We ran r2SCAN+U on Rh2Mo3O12 [Cmmm] (remark: the magnetic order is undecided) and found that its largest atomic moment is 0.63 μB, its magnetisation is 0.01 T, its size of the spin polarisation at Fermi level is 24 % and its lead of parallel spins over the best other order is 0.0 meV per magnetic atom.